| formula | case | method | remark | mean Bader charge of H2O bound to no cations (at the face with the lower vacuum level) [e] |
|---|---|---|---|---|
| freestanding (100)-oriented ZrO2 thin film 6 cation layers thick, cut from the ferroelectric orthorhombic Pca2_1 phase | polar axis along c, 3 H2O adsorbed on each surface per 26 Å² cell | r2SCAN+rVV10 | not checked against measurements; some molecules are loosely bound and turn easily; sensitive to the arrangement of H | -0.02 |